We ran r2SCAN meta-GGA on an O atom (bonded to 1 In, 2 Ga and 1 Zn; 3.49 Å from the defect) at interstitial H (charge -1; as H on metal; nearest metals Zn at 1.6 Å, In at 2.0 Å, Zn at 2.5 Å, Zn at 2.5 Å and Ga at 3.0 Å) in amorphous InGaZnO4 (a-InGaZnO4) (remark: not checked against measurements; a learned potential made the glass; usually not the lowest form at this charge; without the cell's charged background, about 0.2 eV higher per unit of positive charge; with the core hole its sign may differ) and found that its initial-state O 1s binding-energy shift (relative to its element's mean in the defect-free film) is -0.15 eV and its initial-state O 1s binding-energy shift (relative to the same atom without the defect) is -0.11 eV.
When an O atom (bonded to 1 In, 1 Ga and 3 Zn; 3.83 Å from the defect) at interstitial H (charge -1; as a hydroxyl; nearest metals Zn at 2.6 Å, Ga at 2.6 Å, Ga at 2.7 Å, In at 3.3 Å and In at 3.3 Å) in amorphous mixed oxide of indium, gallium and zinc in the atomic proportions 1:3:2 is calculated with r2SCAN meta-GGA (remark: not checked against measurements; a learned potential made the glass; metals trap two of the electrons, and in HSE06 such forms are almost never as stable as charge +1; without the cell's charged background, about 0.2 eV higher per unit of positive charge; with the core hole its sign may differ), the initial-state O 1s binding-energy shift (relative to its element's mean in the defect-free film) is -0.17 eV and the initial-state O 1s binding-energy shift (relative to the same atom without the defect) is -0.04 eV.
We ran r2SCAN meta-GGA on an O atom (bonded to 1 In and 3 Zn; 2.99 Å from the defect) at an O vacancy (charge +2; the missing O was bonded to 1 Ga and 3 Zn; nearest metals Ga at 2.1 Å, Zn at 2.2 Å, Zn at 2.3 Å, Zn at 2.7 Å and Zn at 3.2 Å) in amorphous mixed oxide of indium, gallium and zinc in the atomic proportions 2:1:2 (remark: not checked against measurements; a learned potential made the glass; includes a lasting rearrangement of the glass; without the cell's charged background, about 0.2 eV higher per unit of positive charge; with the core hole its sign may differ) and found that its initial-state O 1s binding-energy shift (relative to its element's mean in the defect-free film) is 0.25 eV and its initial-state O 1s binding-energy shift (relative to the same atom without the defect) is 0.28 eV.
When an O atom (bonded to 1 Ga and 3 Zn; 3.02 Å from the defect) at an O vacancy holding one H (charge -1; as H on metal; the missing O was bonded to 1 In and 2 Zn; nearest metals Zn at 1.8 Å, In at 2.1 Å, Zn at 2.8 Å, Zn at 2.8 Å and Zn at 3.0 Å) in amorphous mixed oxide of indium, gallium and zinc in the atomic proportions 1:3:6 is calculated with r2SCAN meta-GGA (remark: not checked against measurements; a learned potential made the glass; it may ionize in a larger cell; metals trap two of the electrons, and in HSE06 such forms are almost never as stable as charge +1; without the cell's charged background, about 0.2 eV higher per unit of positive charge; with the core hole its sign may differ), the initial-state O 1s binding-energy shift (relative to its element's mean in the defect-free film) is 0.50 eV and the initial-state O 1s binding-energy shift (relative to the same atom without the defect) is 0.00 eV.
We ran r2SCAN meta-GGA on an O atom (bonded to 3 In; to 4 In without the defect; 2.46 Å from the defect) at an O vacancy holding two H (charge +2; as one H on metal and a hydroxyl; the missing O was bonded to 4 In; nearest metals In at 2.0 Å, In at 2.1 Å, In at 2.4 Å, In at 2.6 Å and In at 3.5 Å) in amorphous In-Zn oxide (In:Zn = 1:1) (remark: not checked against measurements; a learned potential made the glass; without the cell's charged background, about 0.2 eV higher per unit of positive charge; with the core hole its sign may differ) and found that its initial-state O 1s binding-energy shift (relative to its element's mean in the defect-free film) is -0.13 eV and its initial-state O 1s binding-energy shift (relative to the same atom without the defect) is 0.12 eV.
We ran r2SCAN meta-GGA on an O atom (bonded to 3 In; 2.50 Å from the defect) at an O vacancy holding two H (charge 0; as two H on metals; the missing O was bonded to 1 In and 2 Ga; nearest metals Ga at 1.9 Å, Ga at 2.0 Å, In at 2.3 Å, In at 3.2 Å and Ga at 3.2 Å) in indium gallium oxide (amorphous, 3 In per 1 Ga) (remark: not checked against measurements; a learned potential made the glass; with the core hole its sign may differ) and found that its initial-state O 1s binding-energy shift (relative to its element's mean in the defect-free film) is -0.61 eV and its initial-state O 1s binding-energy shift (relative to the same atom without the defect) is 0.08 eV.
We ran r2SCAN meta-GGA on an O atom (bonded to 3 Zn; 3.00 Å from the defect) at an O vacancy holding one H (charge +1; as H on metal; the missing O was bonded to 1 In, 2 Ga and 1 Zn; nearest metals Zn at 1.9 Å, In at 2.0 Å, Ga at 2.4 Å, Ga at 2.9 Å and Ga at 3.2 Å) in amorphous mixed oxide of indium, gallium and zinc in the atomic proportions 1:2:1 (remark: not checked against measurements; a learned potential made the glass; includes a lasting rearrangement of the glass; without the cell's charged background, about 0.2 eV higher per unit of positive charge; with the core hole its sign may differ) and found that its initial-state O 1s binding-energy shift (relative to its element's mean in the defect-free film) is -0.70 eV and its initial-state O 1s binding-energy shift (relative to the same atom without the defect) is 0.01 eV.
When an O atom (bonded to 1 In, 1 Ga and 2 Zn; 3.13 Å from the defect) at interstitial H (charge -1; as a hydroxyl; nearest metals Zn at 2.4 Å, Zn at 2.4 Å, Zn at 2.5 Å, Ga at 2.8 Å and In at 3.0 Å) in amorphous mixed oxide of indium, gallium and zinc in the atomic proportions 1:1:2 is calculated with r2SCAN meta-GGA (remark: not checked against measurements; a learned potential made the glass; it may ionize in a larger cell; metals trap two of the electrons, and in HSE06 such forms are almost never as stable as charge +1; without the cell's charged background, about 0.2 eV higher per unit of positive charge; with the core hole its sign may differ), the initial-state O 1s binding-energy shift (relative to its element's mean in the defect-free film) is -0.48 eV and the initial-state O 1s binding-energy shift (relative to the same atom without the defect) is 0.10 eV.
We ran r2SCAN meta-GGA on an O atom (bonded to 1 In and 2 Ga; 2.83 Å from the defect) at an O vacancy holding one H (charge -1; as H on metal; the missing O was bonded to 1 In and 2 Ga; nearest metals Ga at 1.8 Å, Ga at 1.8 Å, In at 2.1 Å, Ga at 3.6 Å and Ga at 3.6 Å) in amorphous mixed oxide of indium, gallium and zinc in the atomic proportions 2:3:1 (remark: not checked against measurements; a learned potential made the glass; it may ionize in a larger cell; metals trap two of the electrons, and in HSE06 such forms are almost never as stable as charge +1; without the cell's charged background, about 0.2 eV higher per unit of positive charge; with the core hole its sign may differ) and found that its initial-state O 1s binding-energy shift (relative to its element's mean in the defect-free film) is -0.48 eV and its initial-state O 1s binding-energy shift (relative to the same atom without the defect) is 0.01 eV.
When an O atom (bonded to 1 In, 1 Ga and 1 Zn; 2.91 Å from the defect) at an O vacancy holding one H (charge -1; as H on metal; the missing O was bonded to 2 In, 1 Ga and 1 Zn; nearest metals Ga at 1.9 Å, Zn at 1.9 Å, In at 2.1 Å, In at 2.3 Å and In at 3.7 Å) in amorphous mixed oxide of indium, gallium and zinc in the atomic proportions 3:1:2 is calculated with r2SCAN meta-GGA (remark: not checked against measurements; a learned potential made the glass; metals trap two of the electrons, and in HSE06 such forms are almost never as stable as charge +1; without the cell's charged background, about 0.2 eV higher per unit of positive charge; with the core hole its sign may differ), the initial-state O 1s binding-energy shift (relative to its element's mean in the defect-free film) is -0.33 eV and the initial-state O 1s binding-energy shift (relative to the same atom without the defect) is -0.10 eV.
When an O atom (neighbours Zn at 1.89 Å (which has 3 O), Zn at 1.98 Å (4 O), Zn at 2.06 Å (4 O), Zn at 2.17 Å (3 O); 3.3 Å from the defect) at an O vacancy holding one H (charge -1; as H on metal; the missing O was bonded to 4 Zn; nearest metals Zn at 1.7 Å, Zn at 2.1 Å, Zn at 2.2 Å, Zn at 2.7 Å and Ga at 3.1 Å) in gallium zinc oxide (amorphous, 1 Ga per 5 Zn) is calculated with r2SCAN meta-GGA (remark: not checked against measurements; a learned potential made the glass; it may ionize in a larger cell; metals trap two of the electrons, and in HSE06 such forms are almost never as stable as charge +1; without the cell's charged background, about 0.2 eV higher per unit of positive charge; with the core hole its sign may differ), the initial-state O 1s binding-energy shift (relative to its element's mean in the defect-free film) is 0.03 eV and the initial-state O 1s binding-energy shift (relative to the same atom without the defect) is -0.59 eV.
When an O atom (bonded to 3 In; 2.97 Å from the defect) at an O vacancy (charge +2; the missing O was bonded to 2 In and 2 Zn; nearest metals Zn at 1.8 Å, Zn at 2.1 Å, In at 2.3 Å, In at 2.7 Å and Ga at 3.3 Å) in amorphous In-Ga-Zn oxide (In:Ga:Zn = 2:1:1) is calculated with r2SCAN meta-GGA (remark: not checked against measurements; a learned potential made the glass; includes a lasting rearrangement of the glass; without the cell's charged background, about 0.2 eV higher per unit of positive charge; with the core hole its sign may differ), the initial-state O 1s binding-energy shift (relative to its element's mean in the defect-free film) is -0.01 eV and the initial-state O 1s binding-energy shift (relative to the same atom without the defect) is 0.16 eV.
We ran r2SCAN meta-GGA on an O atom (bonded to 1 In, 1 Ga and 2 Zn; 3.66 Å from the defect) at an O vacancy holding two H (charge 0; as two H on metals; the missing O was bonded to 1 In, 1 Ga and 2 Zn; nearest metals Ga at 1.9 Å, Zn at 2.1 Å, Zn at 2.1 Å, In at 2.4 Å and Zn at 3.3 Å) in amorphous mixed oxide of indium, gallium and zinc in the atomic proportions 2:1:3 (remark: not checked against measurements; a learned potential made the glass; with the core hole its sign may differ) and found that its initial-state O 1s binding-energy shift (relative to its element's mean in the defect-free film) is -0.12 eV and its initial-state O 1s binding-energy shift (relative to the same atom without the defect) is -0.09 eV.
We ran r2SCAN meta-GGA on an O atom (bonded to 2 In and 2 Zn; 3.34 Å from the defect) at an O vacancy (charge 0; the missing O was bonded to 3 In and 1 Zn; nearest metals In at 2.0 Å, In at 2.0 Å, In at 2.7 Å, Zn at 2.7 Å and Zn at 2.9 Å) in amorphous In-Zn oxide (In:Zn = 1:3) (remark: not checked against measurements; a learned potential made the glass; it may ionize in a larger cell; with the core hole its sign may differ) and found that its initial-state O 1s binding-energy shift (relative to its element's mean in the defect-free film) is 0.42 eV and its initial-state O 1s binding-energy shift (relative to the same atom without the defect) is -0.04 eV.
When an O atom (bonded to 3 In and 1 Zn; 2.69 Å from the defect) at an O vacancy (charge +2; the missing O was bonded to 3 In and 2 Zn; nearest metals Zn at 2.2 Å, In at 2.4 Å, In at 2.4 Å, Zn at 2.4 Å and In at 2.6 Å) in indium zinc oxide (amorphous, 1 In per 2 Zn) is calculated with r2SCAN meta-GGA (remark: not checked against measurements; a learned potential made the glass; without the cell's charged background, about 0.2 eV higher per unit of positive charge; with the core hole its sign may differ), the initial-state O 1s binding-energy shift (relative to its element's mean in the defect-free film) is 0.17 eV and the initial-state O 1s binding-energy shift (relative to the same atom without the defect) is 0.46 eV.
When an O atom (bonded to 3 Ga; 3.55 Å from the defect) (the higher in shift of 2 such) at interstitial H (charge +1; as a hydroxyl; nearest metals Ga at 2.4 Å, Ga at 2.5 Å, Ga at 2.6 Å, Ga at 2.6 Å and Ga at 2.7 Å) in amorphous Ga2O3 (a-Ga2O3) is calculated with r2SCAN meta-GGA (remark: not checked against measurements; a learned potential made the glass; without the cell's charged background, about 0.2 eV higher per unit of positive charge; with the core hole its sign may differ), the initial-state O 1s binding-energy shift (relative to its element's mean in the defect-free film) is 0.12 eV and the initial-state O 1s binding-energy shift (relative to the same atom without the defect) is 0.02 eV.